Calculated properties

Task: estimate the HSE06 result for Be on a lattice site in diamond (carbon) (charge 0, spin 1, about Cs symmetry, nucleus: C with 4 C at 1.53 to 1.55 Å, 2.41 Å from the atom with the most spin, mean of 6 alike).
Answer: smallest-magnitude principal component of the carbon-13 HFC tensor 6.65 MHz, ¹³C hyperfine tensor eigenvalue with the second-largest absolute value 6.84 MHz, largest-magnitude principal value of the ¹³C hyperfine tensor 15.0 MHz and core-polarization contribution to the ¹³C isotropic hyperfine coupling constant -2.84 MHz